First-principles data

r²SCAN+rVV10 predicts that a gain peak (mostly the O-H stretch of hydrogen-bonded OH bonded to Ga and In) in the infrared difference spectrum (after less before, reacting groups only, field normal to the surface, 20 cm-1 line width) of the step O-ZrCl3* + H2O → O-ZrCl2(OH)* + HCl (earlier: ZrCl4 binds at O-H and loses Cl as HCl) on OH-terminated amorphous InGaZnO4 (6.9 OH nm⁻²) (computational cell 1.2 nm² in area) (remark: not checked against measurements; one small patch, and a learned potential made the glass; other bonds also changed, which the equation doesn't show; the product may have lower forms) has a height-matched single-line IR intensity gained per simulation cell of 16 km/mol.
r²SCAN+rVV10 predicts that a gain peak (mostly the scissor of NH2 bonded to Al; the lower in wavenumber of 2 such) in the infrared difference spectrum (after less before, reacting groups only, field normal to the surface, 20 cm-1 line width) of the step N-H* + N-Hf(NH2)3* → (N)2Hf(NH2)2* + NH3 (earlier: HfCl4 binds at N-H and loses Cl as HCl, then NH3 replaces the grafted group's Cl with NH2, releasing HCl (three times)) on AlN(10-10), with one NH2 on each top Al and one H on each top N (0.9 nm² cell) (remark: not checked against measurements; the product may have lower forms) has a height-matched single-line IR intensity gained per simulation cell of 44 km/mol.
r²SCAN+rVV10 gives a gain peak (mostly the C-O stretch of O bonded to C and Rh) in the infrared difference spectrum (after less before, reacting groups only, field normal to the surface, 20 cm-1 line width) of the step CoCp(CO)2 → Co(C5H5)(CO)* + CO* on clean Rh(111) (computational cell 1.0 nm² in area) (remark: not checked against measurements; the product may have lower forms) a height-matched single-line IR intensity gained per simulation cell of 16 km/mol.
r²SCAN+rVV10 predicts that a gain peak (mostly the O-H stretch of weakly hydrogen-bonded OH bonded to Si; the 3rd highest in wavenumber of 3 such) in the infrared difference spectrum (after less before, reacting groups only, field normal to the surface, 20 cm-1 line width) of the step Zr-O-H* + HfCl4 → Zr-O-HfCl3* + HCl (earlier: ZrCl4 binds at O-H and loses Cl as HCl, then H2O replaces the grafted group's Cl with OH, releasing HCl (three times)) on Q³ α-cristobalite SiO2(101) surface (4.9 SiOH nm⁻²) (computational cell 1.6 nm² in area) (remark: not checked against measurements; the product may have lower forms) has a height-matched single-line IR intensity gained per simulation cell of 160 km/mol.
r²SCAN+rVV10 predicts that a gain peak (mostly the O-H stretch of hydrogen-bonded OH bonded to two Hf; the 3rd highest in wavenumber of 3 such) in the infrared difference spectrum (after less before, reacting groups only, field normal to the surface, 20 cm-1 line width) of the step O-H* + TaCl5 → O-TaCl4* + HCl on hydroxyl-terminated monoclinic HfO2(-111) with 2.3 terminal and 2.3 bridged OH per nm² (computational cell 1.3 nm² in area) (remark: not checked against measurements; the product may have lower forms) has a height-matched single-line IR intensity gained per simulation cell of 25 km/mol.
r²SCAN+rVV10 predicts that a gain peak (mostly the symmetric C-H stretch of CH3 bonded to N) in the infrared difference spectrum (after less before, reacting groups only, field normal to the surface, 20 cm-1 line width) of the step SiMe3(NMe2) → SiMe3* + NMe2* on clean h-La2O3(0001) surface (computational cell 1.2 nm² in area) (remark: not checked against measurements; the product may have lower forms) has a height-matched single-line IR intensity gained per simulation cell of 24 km/mol.
r²SCAN+rVV10 predicts that a gain peak (mostly the N-H stretch of weakly hydrogen-bonded NH bonded to Ru and Si) in the infrared difference spectrum (after less before, reacting groups only, field normal to the surface, 20 cm-1 line width) of the step N-H* + RuCp2 → N-Ru(C5H5)* + CpH on β-Si3N4(0001) with 6.0 NH2/nm² and 6.0 NH/nm² (computational cell 1.5 nm² in area) (remark: not checked against measurements; the product may have lower forms) has a height-matched single-line IR intensity gained per simulation cell of 2.9 km/mol.
r²SCAN+rVV10 predicts that a gain peak (mostly the C-C stretch of CH3 bonded to C) in the infrared difference spectrum (after less before, reacting groups only, field normal to the surface, 20 cm-1 line width) of the step Hf(NEtMe)4 → Hf(NEtMe)3* + NEtMe* on bare Ge(100), with buckled dimers (p(2×2)) (1.3 nm² cell) (remark: not checked against measurements; the product may have lower forms) has a height-matched single-line IR intensity gained per simulation cell of 30 km/mol.
r²SCAN+rVV10 predicts that a gain peak (mostly the rock of CH3 bonded to N; the higher in wavenumber of 2 such) in the infrared difference spectrum (after less before, reacting groups only, field normal to the surface, 20 cm-1 line width) of the step Si-H* + Hf(NEtMe)4 → Si-NEtMe* + HfH(NEtMe)3 on Si(100)-(2×1):H with one H bonded to each Si of every dimer (computational cell 1.2 nm² in area) (remark: not checked against measurements; the product may have lower forms) has a height-matched single-line IR intensity gained per simulation cell of 4.9 km/mol.
r²SCAN+rVV10 predicts that a gain peak (mostly the symmetric C-H stretch of CH3 bonded to O) in the infrared difference spectrum (after less before, reacting groups only, field normal to the surface, 20 cm-1 line width) of the step O-H* + SiPh(OMe)3 → O-SiPh(OMe)2* + MeOH on hydroxyl-terminated α-Al2O3(0001) (15.3 μ-OH/nm²) (computational cell 1.4 nm² in area) (remark: not checked against measurements; the product may have lower forms) has a height-matched single-line IR intensity gained per simulation cell of 37 km/mol.
r²SCAN+rVV10 gives a gain peak (mostly the symmetric N-H stretch of weakly hydrogen-bonded NH2 bonded to two Mo) in the infrared difference spectrum (after less before, reacting groups only, field normal to the surface, 20 cm-1 line width) of the step NH3 → NH2* + H* (NH3 dissociates at a bond to H) on Mo(110) with a (2×1) half-layer of O in threefold hollows (computational cell 1.1 nm² in area) (remark: not checked against measurements; the product may have lower forms) a height-matched single-line IR intensity gained per simulation cell of 6.7 km/mol.
r²SCAN+rVV10 predicts that a gain peak (mostly the symmetric C-H stretch of CH3 bonded to Si; the lower in wavenumber of 2 such) in the infrared difference spectrum (after less before, reacting groups only, field normal to the surface, 20 cm-1 line width) of the step O-H* + SiMe3(NMe2) → O-SiMe3* + HNMe2 on (111)-oriented bixbyite Y2O3 with a hydroxylated surface (bridging OH: 3.1 nm⁻²) (computational cell 1.9 nm² in area) (remark: not checked against measurements; the product may have lower forms) has a height-matched single-line IR intensity gained per simulation cell of 1.3 km/mol.
r²SCAN+rVV10 gives a gain peak (mostly the symmetric C-H stretch of CH3 bonded to C) in the infrared difference spectrum (after less before, reacting groups only, field normal to the surface, 20 cm-1 line width) of the step Ru(dmbd)(CO)3 → Ru(dmbd)(CO)2* + CO* (dmbd = 2,3-dimethylbutadiene) on bare W(110) (1.1 nm² cell) (remark: not checked against measurements; the product may have lower forms) a height-matched single-line IR intensity gained per simulation cell of 2.8 km/mol.
r²SCAN+rVV10 predicts that a gain peak (mostly the N-C stretch of CH3 bonded to N) in the infrared difference spectrum (after less before, reacting groups only, field normal to the surface, 20 cm-1 line width) of the step NMe2* → NMe* + CH3* (earlier: NMe2 is adsorbed alone) on clean Ru(0001) (computational cell 1.0 nm² in area) (remark: not checked against measurements; the product may have lower forms) has a height-matched single-line IR intensity gained per simulation cell of 7.4 km/mol.
r²SCAN+rVV10 gives a gain peak (mostly the O-H stretch of hydrogen-bonded OH bonded to three Mg) in the infrared difference spectrum (after less before, reacting groups only, field normal to the surface, 20 cm-1 line width) of the step O-H* + HfCl4 → O-HfCl3* + HCl on hydroxyl-terminated MgO(111) (bridging OH, 13.1 nm⁻²) (computational cell 0.9 nm² in area) (remark: not checked against measurements; the product may have lower forms) a height-matched single-line IR intensity gained per simulation cell of 260 km/mol.